Simulation summary

Compound; Symmetry; Case; Theory; Remark; Electron affinity χ [eV]; experiment
Mg3P2; Pn-3m; (111) surface, 13.9 Å film; PBE; -; 3.0; -
tetragonal In2GaP3 (100); I-4m2; 6.1 Å film; PBEsol; -; 4.8; -
Y2Si2O7; -; (110) film, about 11 Å thick, with Se for the outermost O; WC; -; 2.6; -
hexagonal Si2CGe (11-20); P6_3mc; 8.6 Å film; optB88-vdW; -; 4.3; -
A-type La2O3 (0001); -; 6.0 Å film; PBE+D3; -; 1.5; La2O3 (P-3m1): electron affinity = 1.9 eV
orthorhombic GeSiO4 (110); C222_1; 10.0 Å film; PBE0@PBE; -; 3.3; -
CrSiTeS2; -; 2D sheet; PBE; not the ground state; 4.5; -
B2O3; R-3c; sheet, 4 layers; r²SCAN; -; 2.0; -
trigonal MgCd2O3 (10-10); P-3m1; 5.6 Å film; PBE; -; 4.8; -
orthorhombic Ta2O5 (010); Cmmm; 13.0 Å film; PBEsol; -; 4.7; Ta2O5 (phase not stated): electron affinity = 3.3 eV
rhombohedral CaCl2; R-3m; 2D sheet, 3 layers; rev-vdW-DF2; -; 2.8; -
WSSe; -; neutral W-on-S antisite in a sheet, 36-atom cell; PBEsol; doubtful; 4.1; -
monoclinic Cd2Sn3O8 (100); C2/m; 10.6 Å film; PBE0@PBE; -; 4.0; -
rhombohedral GaS; R-3m; 2D sheet, 3 layers; PBE+D3(BJ); -; 4.0; -
ZrTiO4; Pmma; (100) surface, 7.8 Å film; PBE; -; 4.2; -
rhombohedral GaAlAsSb (11-20); R3m; 8.4 Å film; rSCAN; -; 4.1; -
orthorhombic Si3C2Ge (100); Imm2; 9.6 Å film; PBEsol; -; 4.7; -
tetragonal SnGeO4 (110); I4_1md; 7.0 Å film; PBE+D3; -; 6.3; -
W3SeS5; -; 2D sheet; optB88-vdW; doubtful; 4.0; -
monoclinic LaTaO4 (010); P2/c; 5.7 Å film; vdW-DF-C09; -; 2.5; -
NaNbCl6; P21/c; sheet, 1 layer; r2SCAN+D3(BJ); -; 5.4; -
GaPO4; I-4; (100) surface, 10.0 Å film; HSE06@PBE; -; 4.8; -
zabuyelite (Li2CO3); -; (001)-oriented surface, 5.6 Å film; PBE; -; 1.0; -
rhombohedral KO3Br (11-20); R3m; 9.1 Å film; PBE; -; 2.2; -